Simulation summary

formula; space group; system; method; remark; result
amorphous In-Ga-Zn oxide (In:Ga:Zn = 3:1:2); -; "O vacancy (charge +1; the missing O was bonded to 3 In; nearest metals In at 2.1 Å, In at 2.3 Å, In at 3.0 Å, Zn at 3.4 Å and Zn at 3.4 Å)"; r²SCAN; "not checked against measurements; a learned potential made the glass; it may ionize in a larger cell; this form is never the stable one in HSE06"; "In, Ga and H hyperfine-induced ESR width (SD of the full spectrum about its centre) 441.9 mT; standard deviation of the full EPR spectrum due to In, Ga and H hyperfine splittings excluding the largest-contributing nucleus 51.1 mT; participation ratio (PR) of the spin density as a fraction of a roughly 170-atom cell 0.039"
conversion of adsorbed Ti(NH3)Cl2 to adsorbed Ti(HCl)(NH2)Cl on the N/Ti-terminated TiN(100) surface; -; -; rev-vdW-DF2; this method puts whole depositions too far uphill; reaction energy for separately adsorbed reactants and products 1.54 eV
H-terminated Si(100)-(2×1), one H per dimer atom; -; "etch step (*Si)SiF3 + HF(g) + H2O(g) → *SiH + H2O(g) + SiF4(g) (HF breaking the last Si-Si back bond, with H2O as the proton's relay; once the site has reacted with 2 HF), cell area 1.18 nm²"; HSE06-D3(BJ)//r²SCAN+rVV10; not checked against measurements; "ΔEco-ads of the two molecules prior to reaction (negative means binding) -0.75 eV; energy change of reaction, separated reactants to products after desorption -1.29 eV; E(adsorbed products) − E(separated reactants) -1.80 eV; total desorption energy of both gaseous products 0.51 eV"
lutetium-doped Hf0.5Zr0.5O2 in the polar Pca2_1 phase, Lu on 18.8% of cation sites with compensating V_O on 4.69% of O sites; -; at zero stress, single quasirandom Hf13Zr13Lu6O61 supercell without domain walls, tensor axes: 1 long axis, 3 along P (P = 0 in fluorite); r²SCAN; "not checked against measurements; the polar phase is strongly distorted"; "C11 346 GPa; C22 384 GPa; C33 386 GPa; C23 132 GPa; C13 111 GPa; C12 132 GPa"
amorphous In-Ga-Zn oxide (In:Ga:Zn = 10:1:1); -; "In atom (with a share of the trapped electrons; neighbours O at 2.07, 2.13 and 2.13 Å; H at 2.34 Å; nearest metal In at 2.97 Å; 1.66 Å from the defect) at an O vacancy holding one H (charge -1; as H on metal; the missing O was bonded to 3 In and 1 Zn; nearest metals In at 1.7 Å, In at 2.0 Å, In at 2.3 Å, In at 3.5 Å and In at 3.9 Å)"; r²SCAN; "such values missed their lab check, which had only other elements; a learned potential made the glass; it may ionize in a larger cell; metals trap two of the electrons, and in HSE06 such forms are almost never as stable as charge +1; the sign means little, as η is near 1"; "¹¹⁵In NMR quadrupolar coupling parameter C_Q 214 MHz; ηQ 0.86"
amorphous In-Zn-O with In:Zn = 1:1; -; "In atom (bonded to 5 O; 3.63 Å from the defect) at an O vacancy holding one H (charge -1; as H on metal; the missing O was bonded to 4 In; nearest metals In at 1.9 Å, In at 2.1 Å, In at 2.3 Å, In at 2.6 Å and Zn at 3.1 Å)"; HSE06 on r²SCAN geometries; "such values missed their lab check, which had only other elements; a learned potential made the glass; it may ionize in a larger cell; metals trap two of the electrons, and in HSE06 such forms are almost never as stable as charge +1"; ¹¹⁵In NMR quadrupolar coupling parameter C_Q 201 MHz
bilayer of α-In2Se3-type Ga2Se3 (fourfold side down) sliding from AbBcA BcCaB to AbBcA CaAbC stacking; -; anion positions in capital letters, lowest atomic plane first; rev-vdW-DF2; "not checked against measurements; rough, as the gap is nearly or fully closed"; "change in the vacuum-to-vacuum electric potential difference, top minus bottom -2.4 mV; switchable vertical polarization in 2D (half the absolute difference in areal dipole density between the two states) 0.011 pC/m"
the aqueous conversion of [Cu(C6H5O7)(H2O)3]⁻ (octahedral, doublet, ligand bound by 1 alcohol OH and 2 carboxyl O, protonated at coordinated alcohol O) to [Cu(C6H5O7)(H2O)4]⁻ (octahedral, doublet, ligand bound by 1 alcohol OH and 1 carboxyl O, protonated at coordinated alcohol O); -; "balanced by liquid water; ligand, in any protonation state: citrate"; r²SCAN-D4/SMD//B3LYP-D4 with no outer waters; not checked against measurements; standard ΔG at 25 °C 17.1 kJ/mol
TiAl3-type TaPd3; -; structure optimized with r2SCAN; r²SCAN + Boltzmann transport with a constant relaxation time; this method missed its lab check on Hall coefficients for a constant mean free path; "low-field Hall coefficient R0 for H ∥ a at T = 295 K 2.67 ×10⁻¹⁰ m³/C; low-field ordinary Hall coefficient RH at 295 K for B ∥ c 4.06 ×10⁻¹⁰ m³/C; orientation-averaged normal Hall coefficient at 295 K (low field, negative for n-type conduction) 3.13 ×10⁻¹⁰ m³/C"
gas-phase dissociative ionization e⁻ + InBr3(SMe2) → InBr2(SMe2)⁺ + Br + 2 e⁻; -; -; PBE0-D3(BJ)//ωB97X-D3(BJ); not checked against measurements; thermochemical reaction threshold ΔE(0 K) 10.03 eV
ZnO:Mg (50 cat%), layered hexagonal structure with the layers fixed flat; -; fully relaxed, single Zn24Mg24O48 SQS; r²SCAN; not checked against measurements; "cell parameter a 3.460 Å; c-axis lattice constant 4.297 Å"
amorphous HfO2 with 6.7 OH/nm²; -; "reaction O-H* + Hf(MeCp)2Me(OMe) → O-Hf(MeCp)2(OMe)* + CH4 (Hf(MeCp)2Me(OMe) = methoxo(methyl)bis(methylcyclopentadienyl)hafnium) at a full inhibitor layer of butanethiol (bound by BuSH + OH* → C4H9S* + H2O; 3.3 per nm²), less one molecule per cell,, A = 1.19 nm², P = 10 Pa"; transition-state theory on ωB97M-V//r²SCAN+rVV10; "not checked against measurements; one patch of a glass that a learned potential made; with estimated vibrations"; log10 of the forward rate constant from the adsorbed state (s⁻¹) at 250 °C 4.6
In–Sb bond scission in InCl2(H2O)-SbH2, a molecular model of InSb, via acidic hydrolysis with H3O⁺ in water; -; hydrolysis reaction, 3 additional explicit waters, etchant concentration 1 mol/L; ωB97M-V/SMD//B3LYP-D4; "this method missed its lab check; no saddle was found, so a constrained structure stands in for it; includes the metal's uptake of water; the metal may hold too few waters"; relative electronic energy of TS2 (In-Sb scission, separated reactants as zero) -11.0 kJ/mol
Al2O3; R-3c; corundum structure, uniaxial strain perpendicular to (10-10), in-plane lattice parameters fixed; GGA-PBEsol; -; "true stress σ at a tensile strain of 1.2% 5.40 GPa; true stress σ at a tensile strain of 3% 12.8 GPa; true stress σ at a tensile strain of 6% 23.1 GPa; true stress σ at a tensile strain of 9% 31.2 GPa; true stress σ at a tensile strain of 12% 35.9 GPa; true stress σ at a tensile strain of 13.8% 36.8 GPa"
amorphous InGaZnO4 with 6.9 OH groups/nm²; -; O atom (bonded to C) of intact adsorbed CO, θ = 0.86 nm⁻²; PBEsol ΔSCF on r²SCAN+rVV10 geometries; "not checked against measurements; one small patch, and a learned potential made the glass; the surface is metastable, as it has a lower form; at best metastable, as a reacted form is lower; a bond of the surface opens"; O 1s core-level shift (CLS) from the line of O bound to C in gas-phase CO -6.40 eV
substitutional fluorine impurity (F_O) in amorphous Ga2O3; -; 3-fold O site, pre-defect bonds to Ga of 1.83/1.91/1.92 Å; HISS; "a learned potential made the glass; not checked against measurements; one site in one model; the ion has left its site, so it's more like an interstitial near a neutral vacancy"; Ec − ε(1+/1-) 0.60 eV
Al7BN8; Cm; Ti dopant on an Al site, atomically ordered alloy, substitution at the 4b Wyckoff site, 4 neighbouring N atoms, average site–N distance 1.90 Å; DD-RSH-CAM; "less sure for a partly filled d or f shell; this method missed its lab check"; "ε(1+/0) − Ev 3.51 eV; Ec − ε(1+/0) 2.40 eV; ε(0/1-) − Ev 4.98 eV; Ec − ε(0/1-) 0.93 eV"
rutile GeO2; P42/mnm; Zn on Ge's site; DD-RSH-CAM; a charge may not be stable; "ZPL (e⁻ capture at q = -1) 3.74 eV; reorganization energy for electron capture by the q = -1 defect 0.75 eV; avg. phonon energy (e⁻ capture at q = -1) 81 meV; Huang–Rhys factor S (lower bound, electron capture, q = -1) 9.3; classical nonradiative multiphonon (NMP) barrier for electron capture in charge state -1 2.96 eV; PL peak position for radiative electron capture by the -1 charge state 2.99 eV"
amorphous Ga-Zn-O with Ga:Zn = 1:5; -; "Zn atom (with a share of the trapped electrons; neighbours O at 1.96 and 2.05 Å; nearest metal Zn at 2.41 Å; 4.02 Å from the defect) at interstitial H (charge -1; as a hydroxyl; nearest metals Zn at 2.4 Å, Zn at 2.4 Å, Zn at 2.6 Å, Zn at 2.6 Å and Zn at 2.7 Å)"; r²SCAN; "such values missed their lab check; a learned potential made the glass; metals trap two of the electrons, and in HSE06 such forms are almost never as stable as charge +1; includes a lasting rearrangement of the glass; the sign means little, as η is near 1"; "nuclear quadrupole coupling constant C_Q of ⁶⁷Zn 38.8 MHz; ηQ 0.87"
near-interfacial C atom occupying one Si site in a stack of SiO2 on the polar planes of 4H-SiC; -; 3.2 Å inside 4H-SiC from interface 1, SiO2/4H-SiC on the (0001) Si face; r²SCAN; "one site in one model; one charge is only metastable; the same calculation in HSE06 missed its lab check"; "defect level (+1/0) above EV of 4H-SiC -0.50 eV; defect level (0/-1) above EV of 4H-SiC 2.78 eV"
amorphous InGaZnO_x (In/Ga/Zn molar ratio 1/3/2); -; "Ga atom (with a share of the trapped electrons; neighbours O at 1.88, 1.89 and 1.95 Å; nearest metal Ga at 2.57 Å; 1.76 Å from the defect) at an O vacancy (charge 0; the missing O was bonded to 2 Ga and 1 Zn; nearest metals Ga at 1.5 Å, Ga at 1.8 Å, Zn at 2.7 Å, Ga at 3.4 Å and Zn at 3.5 Å)"; LAK on r²SCAN geometries; "such values missed their lab check; a learned potential made the glass"; "⁷¹Ga quadrupole coupling constant (C_Q) -22.0 MHz; ηQ 0.70"
the reaction MoO2Br2* + BH2* → MoO2Br* + BH2Br* on Mo(110); -; -; r²SCAN+rVV10//rev-vdW-DF2; the same calculation in rev-vdW-DF2 missed its lab check; ΔE‡ from the separately adsorbed reactants 1.11 eV
amorphous InGaZnO_x (In/Ga/Zn molar ratio 2/2/1); -; "O atom (bonded to 1 In, 1 Ga and 1 Zn; 2.65 Å from the defect) at interstitial H (charge -1; as H on metal; nearest metals In at 1.9 Å, In at 2.0 Å, In at 2.2 Å, Zn at 2.9 Å and Ga at 3.2 Å)"; HSE06 on r²SCAN geometries; "such values missed their lab check; a learned potential made the glass; usually not the lowest form at this charge"; C_Q (e²qQ/h) of ¹⁷O 6.11 MHz
amorphous SiO2 with 4.1 OH/nm²; -; "tricarbonyl(cycloheptatriene)molybdenum adsorbed on a full inhibitor layer of butylphosphonic acid (bound by BuPO3H2 + OH* → PC4H10O3* + H2O; 3.4 per nm²), supercell area of 1.45 nm²"; transition-state theory on r²SCAN+rVV10; "not checked against measurements; one patch of a glass that a learned potential made; the slab has a lower form; with estimated vibrations"; "activation energy for molecular desorption from the Arrhenius equation at 250 °C 0.53 eV; log10 of the frequency factor for molecular desorption in s⁻¹ at 250 °C 17.9; log10(k_des/s⁻¹) for molecular desorption at 150 °C 11.5; log10(k_des/s⁻¹) for molecular desorption at 250 °C 12.8"